First-principles data

Tb7RhI12 in R-3, interstitial H | HSE06 (remark: 4f levels left out) | charge-state transition level (+/0) referenced to the VBM 0.13 eV | charge-state transition level (+/0) under the CBM 0.32 eV
rutile GeO2 in P42/mnm, N on O's site next to a vacancy of O | r2SCAN | charge-state transition level (2+/+) referenced to the VBM 0.44 eV | charge-state transition level (+/-) referenced to the VBM 2.16 eV
YAg2GaS4 in P1, Zr on Y's site, site 1a at 0.38 0.59 0.97 | HSE06 | charge-state transition level (+/-) referenced to the VBM 1.32 eV | charge-state transition level (+/-) under the CBM 0.44 eV
O8 P2 Sn1 Sr1 Zn1 in #2, substitutional F impurity at the O site (F_O), atomic position 2i: 0.17, 0.49, 0.39 | r²SCAN with HSE06 band edges | charge-state transition level (+/0) referenced to the VBM 2.93 eV | charge-state transition level (+/0) under the CBM 1.59 eV | charge-state transition level (0/-) referenced to the VBM 2.99 eV | charge-state transition level (0/-) under the CBM 1.53 eV
diamond cubic silicon in #227, lattice vacancy (V_Si) | r2SCAN (remark: the host may rearrange around v_Si(-2)) | charge-state transition level (-/2-) referenced to the VBM 0.79 eV
θ-alumina in #12, vacancy-Mg pair (V_Al–Mg_Al) | PBE0 (remark: Mg_Al–v_Al(-3) may not be converged; Mg_Al–v_Al can rearrange into a lower defect) | charge-state transition level (2-/3-) referenced to the VBM 2.54 eV
Na2HfSi2O7 in P-1, Nb on Hf's site | HSE06 | charge-state transition level (+/0) referenced to the VBM 3.80 eV | charge-state transition level (+/0) under the CBM 2.68 eV | charge-state transition level (0/-) referenced to the VBM 5.27 eV | charge-state transition level (0/-) under the CBM 1.21 eV
monoclinic zirconia, F-Si pair (Fᵢ–Si_Zr) | HSE06 (remark: Si_Zr–F_i(+1) can rearrange into a lower defect; Si_Zr–F_i can rearrange into a lower defect; the host may rearrange around Si_Zr–F_i(+1); the host may rearrange around Si_Zr–F_i(+2)) | charge-state transition level (2+/+) referenced to the VBM 0.43 eV | charge-state transition level (2+/+) under the CBM 4.78 eV